{"compound": "AmNaKF6", "space_group": "No. 2", "method": "DFT-r2SCAN", "Bader volume averaged over K sites [Å³]": 18.4, "Bader volume averaged over Na sites [Å³]": 8.6, "Bader volume averaged over Am sites [Å³]": 14.0, "Bader volume averaged over F sites [Å³]": 14.2}
{"compound": "PuPaS3", "space_group": "No. 62", "method": "DFT-r2SCAN", "mean Bader charge on protactinium atoms [e]": 2.07, "mean Bader charge on plutonium atoms [e]": 1.63, "mean Bader charge on sulfur atoms [e]": -1.24}
{"compound": "AuAgScCa", "space_group": "No. 99", "method": "DFT-r2SCAN", "remark": "metallic, and in good metals electrons carry most of the heat", "B/G": 2.59, "longitudinal wave velocity [km s⁻¹]": 3.67, "transverse sound velocity [km s⁻¹]": 1.85, "vm [km s⁻¹]": 2.07, "Debye temperature [K]": 221, "amorphous limit of the lattice thermal conductivity [W/(m K)]": 0.52}
{"compound": "Ca5SrP4", "space_group": "No. 12", "method": "r2SCAN+rVV10", "stiffness matrix element C46 [GPa]": -2.9}
{"compound": "HgSrO2", "space_group": "No. 166", "method": "DFT-r2SCAN", "dE_g/dP [meV/GPa]": 32.9, "computed band-gap deformation potential dE_g/d ln V [eV]": -1.86, "computed direct-gap volume deformation potential aV [eV]": 1.48, "modulus of hydrostatic compression [GPa]": 56.5}
{"compound": "Au4LaSr3", "space_group": "No. 229", "method": "DFT-r2SCAN", "mean Bader charge on strontium atoms [e]": 1.36, "mean Bader charge on lanthanum atoms [e]": 1.47, "mean Bader charge on gold atoms [e]": -1.39}
{"compound": "LaFeSi2", "space_group": "P-1", "method": "DFT-r2SCAN", "volume per atom [A^3/atom]": 18.5}
{"compound": "CoBe5", "space_group": "F-43m", "method": "DFT-r2SCAN", "site-resolved magnetic moment (Co) [Bohr magnetons]": 0.13}